Computed values

We ran r²SCAN on cubic AlCr3 (Pm-3n, no. 223) and found that its density of electronic states g(E) within roughly 0.4 eV on either side of the Fermi level is 0.633 states/eV per atom.
When a neutral vacant barium site (site 1 of 2) in rhombohedral AgBa2Cu (R3m, no. 160) (calculated in a cell of 28 atoms) is calculated with DFT-LDA, the density of electronic states g(E) within roughly 0.4 eV on either side of the Fermi level is 0.632 states/eV per atom.
When Sc5BiTe4 (C2/m) is calculated with GGA-PBEsol, the density of electronic states g(E) within roughly 0.4 eV on either side of the Fermi level is 0.689 states/eV per atom.
When an arsenic substitutional on sulfur (3-fold site) in rhombohedral Ir3S8 (R-3, no. 148) (1 out of 24) is calculated with r²SCAN, the density of electronic states g(E) within roughly 0.4 eV on either side of the Fermi level is 0.207 states/eV per atom.
We ran r²SCAN on orthorhombic Pd (Cmcm, no. 63) and found that its density of electronic states g(E) within roughly 0.4 eV on either side of the Fermi level is 1.782 states/eV per atom.
When an oxygen substitutional on sulfur in orthorhombic As2S2Ti7 (Imm2, no. 44) (1 out of 6) is calculated with HSE, the density of electronic states g(E) within roughly 0.4 eV on either side of the Fermi level is 0.428 states/eV per atom.
When a tin substitutional on aluminum (site 4 of 5) in orthorhombic AgAl7Ca2 (C222, no. 21) (1 out of 21) is calculated with r²SCAN, the density of electronic states g(E) within roughly 0.4 eV on either side of the Fermi level is 0.253 states/eV per atom.
We ran rVV10 on Ba3CaMg4 (P4/mmm) and found that its density of electronic states g(E) within roughly 0.4 eV on either side of the Fermi level is 0.971 states/eV per atom.
We ran MS-PBEl on trigonal GeSnTe3 (P-31m, no. 162) and found that its density of electronic states g(E) within roughly 0.4 eV on either side of the Fermi level is 0.339 states/eV per atom.
When Hf2TaNbO8 (Cmm2) is calculated with HSE12s, the density of electronic states g(E) within roughly 0.4 eV on either side of the Fermi level is 0.374 states/eV per atom.
We ran LDA+U on monoclinic CoFe3Li4O8 (C2/m, no. 12) and found that its density of electronic states g(E) within roughly 0.4 eV on either side of the Fermi level is 0.163 states/eV per atom, its spin polarization around the Fermi energy is 22.62 % and its largest on-site spin moment is 4.229 μB.
When a neutral Ni-on-Si antisite in ZrNi5Si (P4/mmm) (28-atom cell) is calculated with HSE, the density of electronic states g(E) within roughly 0.4 eV on either side of the Fermi level is 0.238 states/eV per atom.
We ran r2SCAN+SOC on a mercury substitutional on aluminum (4-fold site) in orthorhombic Al4Ba7Ge9 (Fmm2, no. 42) (1 out of 8) and found that its density of electronic states g(E) within roughly 0.4 eV on either side of the Fermi level is 0.304 states/eV per atom.
When Cd substituting for Ag in La3Pt7Ag2 (C2/m) (1 in 6) is calculated with GGA-PBEsol (remark: doubtful: the average over energy may be far from the value at the Fermi level itself, and can even change the other way), the density of electronic states g(E) within roughly 0.4 eV on either side of the Fermi level is 0.551 states/eV per atom.
We ran BEEF-vdW on a neutral Ni vacancy (site 1 of 2) in WNi3 (I4/mmm) (36-atom cell) and found that its density of electronic states g(E) within roughly 0.4 eV on either side of the Fermi level is 0.713 states/eV per atom.
We ran optPBE-vdW on a neutral vacant zinc site in tetragonal Ni9Si2Zn (P4/mmm, no. 123) (calculated in a cell of 48 atoms) and found that its density of electronic states g(E) within roughly 0.4 eV on either side of the Fermi level is 0.980 states/eV per atom, its spin polarization around the Fermi energy is -20.14 %, its total spin moment m_s of the cell is 7.216 μB and its largest on-site spin moment is 0.386 μB.
We ran r2SCAN+SOC on AlCTi2 MAX phase and found that its density of electronic states g(E) within roughly 0.4 eV on either side of the Fermi level is 0.364 states/eV per atom.
When orthorhombic CaZn (Cmcm, no. 63) is calculated with r2SCAN+D4, the density of electronic states g(E) within roughly 0.4 eV on either side of the Fermi level is 0.717 states/eV per atom.
We ran DFT-LDA on niobium at a substitutional site in hcp Ag (P63/mmc, no. 194) (Nb doping level: 2.78%) and found that its density of electronic states g(E) within roughly 0.4 eV on either side of the Fermi level is 0.391 states/eV per atom.
When a tellurium substitutional on phosphorus in hexagonal BiPTi2 (P63/mmc, no. 194) (1 out of 8) is calculated with r²SCAN, the density of electronic states g(E) within roughly 0.4 eV on either side of the Fermi level is 0.485 states/eV per atom.
We ran AM05 on a hafnium substitutional on titanium (5-fold site) in tetragonal GeTi2 (P4/nmm, no. 129) (1 out of 16) and found that its density of electronic states g(E) within roughly 0.4 eV on either side of the Fermi level is 0.867 states/eV per atom.
When orthorhombic Mo10Nb3Ta2Ti (Amm2, no. 38) is calculated with r2SCAN+SOC, the density of electronic states g(E) within roughly 0.4 eV on either side of the Fermi level is 0.642 states/eV per atom.
We ran r²SCAN on NiAl8 (I4/mmm) and found that its density of electronic states g(E) within roughly 0.4 eV on either side of the Fermi level is 0.411 states/eV per atom.
We ran AM05 on tetragonal GaHf2Zn2 (P4/mbm, no. 127) and found that its density of electronic states g(E) within roughly 0.4 eV on either side of the Fermi level is 0.457 states/eV per atom.
We ran r²SCAN on tetragonal Co2Fe2MnNi7 (P-4m2, no. 115) and found that its density of electronic states g(E) within roughly 0.4 eV on either side of the Fermi level is 0.598 states/eV per atom, its spin polarization around the Fermi energy is -48.77 % and its largest on-site spin moment is 3.515 μB.
We ran GGA-PBEsol on trigonal Co2Cu9Sb (P-3m1, no. 164) (remark: not the ground state; doubtful) and found that its density of electronic states g(E) within roughly 0.4 eV on either side of the Fermi level is 0.790 states/eV per atom and its mixing energy relative to Cu3Sb and Cu3Co in the Pm-3m structure is 23.85 meV per atom.
When a neutral C interstitial in Pd4Cu3Ga (I4/mmm) (32-atom cell) is calculated with mTASK, the density of electronic states g(E) within roughly 0.4 eV on either side of the Fermi level is 0.320 states/eV per atom.
We ran r2SCAN+rVV10 on neutral carbon at an interstitial site in monoclinic HfNi2Si3 (C2/m, no. 12) (calculated in a cell of 48 atoms) and found that its density of electronic states g(E) within roughly 0.4 eV on either side of the Fermi level is 0.320 states/eV per atom.
When a neutral vacant zirconium site (5-fold site) in monoclinic NiSi8Ti5Zr2 (Pm, no. 6) (calculated in a cell of 32 atoms) is calculated with HSE, the density of electronic states g(E) within roughly 0.4 eV on either side of the Fermi level is 0.411 states/eV per atom.
We ran r²SCAN on a palladium substitutional on cobalt (site 4 of 6) in trigonal Co3Ru2 (P3m1, no. 156) (Pd doping level: 16.7%) and found that its density of electronic states g(E) within roughly 0.4 eV on either side of the Fermi level is 0.858 states/eV per atom, its spin polarization around the Fermi energy is -30.41 %, its total spin moment m_s of the cell is 9.259 μB and its largest on-site spin moment is 2.053 μB.
We ran HSE on a copper substitutional on ruthenium in tetragonal P2Ru2Sr (I4/mmm, no. 139) (1 out of 10) and found that its density of electronic states g(E) within roughly 0.4 eV on either side of the Fermi level is 0.248 states/eV per atom.
We ran HSE on Hf12NiPd11Ga12 (P3) and found that its density of electronic states g(E) within roughly 0.4 eV on either side of the Fermi level is 0.257 states/eV per atom.